Calculated properties

formula  symmetry  method  result
Eu2BiVO6  Cmc21  r2SCAN meta-GGA  number of electrons in occupied 5d states per Eu atom 0.9; barycentre of the filled part of the Eu 5d band referenced to the valence band edge E_v -5.68 eV; number of electrons in occupied 4f states per Eu atom 6.8; barycentre of the filled part of the Eu 4f band referenced to the valence band edge E_v -0.33 eV; number of electrons in occupied 6s states per Bi atom 1.7; barycentre of the filled part of the Bi 6s band referenced to the valence band edge E_v -10.85 eV
PdPt2Zn3  P4/mmm  r2SCAN meta-GGA  ΔH_f -0.62 eV/atom
Mg3Pt12Sb  P4/mmm  r2SCAN meta-GGA  σ_abs/V for a small spherical nanoparticle in water at λ = 400–700 nm 12 μm²/μm³; σ_abs/V for a small spherical nanoparticle in water at λ = 700–1350 nm 3.7 μm²/μm³
PdCuZn6  C2/m  r2SCAN meta-GGA  product of resistivity and electron mean free path along the least favourable axis 12.3 ×10⁻¹⁶ Ω m²